Compound  Symmetry  Functional  Result
rhombohedral CaMg2Zn2Sn2  R-3m  DFT-r2SCAN  interband ε2 (0.5 eV) 1.7; interband ε2 (0.75 eV) 9.1; interband ε2 (1 eV) 31; interband ε2 (1.25 eV) 32; interband ε2 (1.5 eV) 34; interband ε2 (2 eV) 33
Ni15Al4Si  P4/mmm  DFT-r2SCAN  mean Bader basin volume (Ni) 12.4 Å³; mean Bader basin volume (Al) 5.0 Å³; mean Bader basin volume (Si) 10.8 Å³
orthorhombic CaMn6Ge6  Immm  DFT-r2SCAN  volume 15.8 Å³/atom
cubic Cu3ZnFe4O12  Im-3  r2SCAN+U  states at the Fermi level per eV per atom of its element (Cu 3d) 0.031; states at the Fermi level per eV per atom of its element (Zn 3d) 0.00; states at the Fermi level per eV per atom of its element (Fe 3d) 0.089; states at the Fermi level per eV per atom of its element (O 2p) 0.095
tetragonal Ca5Pd2Bi  I4/mcm  DFT-r2SCAN  interband ε2 (3 eV) 8.9; interband ε2 (5 eV) 4.9
orthorhombic YbZn3O4  Cmmm  DFT-r2SCAN  states at Fermi level with spin-orbit coupling 0.64 per eV per atom
NaPt2Se3  P-3m1  DFT-r2SCAN  mean Bader basin volume (Na) 10.5 Å³; mean Bader basin volume (Pt) 22.7 Å³; mean Bader basin volume (Se) 27.3 Å³
orthorhombic Au4BrCl3  Cmm2  r2SCAN+rVV10  field gradient Vzz (Br) -41.1 ×10²¹ V/m²; field gradient's asymmetry (Br) 0.62; quadrupole coupling size (Br) 307 MHz; highest NQR line (Br) 163 MHz
orthorhombic CuAu3F9  C2221  DFT-r2SCAN  mean Bader charge (Cu) 1.49 e; mean Bader charge (Au) 1.28 e; mean Bader charge (F) -0.59 e
monoclinic Pd3InAl  P21/m  DFT-r2SCAN  electrons per atom (filled shells, Pd 4d) 9.4; band centre from the Fermi level (filled shells, Pd 4d) -3.21 eV; electrons per atom (filled shells, In 5s) 1.1; band centre from the Fermi level (filled shells, In 5s) -5.96 eV; electrons per atom (filled shells, In 5p) 1.9; band centre from the Fermi level (filled shells, In 5p) -3.54 eV
orthorhombic AuP2  Cmmm  DFT-r2SCAN  mean Bader basin volume (Au) 22.3 Å³; mean Bader basin volume (P) 17.5 Å³
cubic MgRhPtGa  F-43m  DFT-r2SCAN  reflectance (450 nm) 38 %; reflectance (550 nm) 48 %; reflectance (633 nm) 53 %; reflectance (650 nm) 53 %